Within DFT-LDA, Cu2MoSe4 (P-42m) is found to have an electron band mass of 0.94 m0.
Within HSE12+SOC, Na2ThF6 (P-31m) is found to have an electron band mass of 0.57 m0.
Within GGA-PBEsol, AsN₂O₂Sb (#1) is found to have an electron band mass of 0.49 m0.
CsBeBr3 (Cmc21) was studied in GGA-PBEsol, where its electron band mass equals 0.34 m0.
Within HSE03, CuInSTe (Cc) is found to have an electron band mass of 0.11 m0.
AuBrCa₂O₂ (#166) was studied in r2SCAN+D4, where its electron band mass equals 0.56 m0.
As₂Ga₄PSb (#82) was studied in GGA-PBEsol, where its electron band mass equals 0.03 m0.
Ba₂O₉Si₃Sr (#166) was studied in GGA-PBEsol, where its electron band mass equals 0.42 m0.
Within r²SCAN, MgS₂Se₂Zn₃ (#25) is found to have an electron band mass of 0.18 m0.
BaBr₅PSr₃ (#44) was studied in GGA-PBEsol, where its electron band mass equals 0.46 m0.
Within DFT-LDA, S₄Se₂TiZr₂ (#8) (remark: doubtful: the gap is so narrow that the bands may be inverted) is found to have an electron band mass of 0.67 m0.
Within r²SCAN, BiIr₄Sb₃Se₄ (#146) is found to have an electron band mass of 0.27 m0.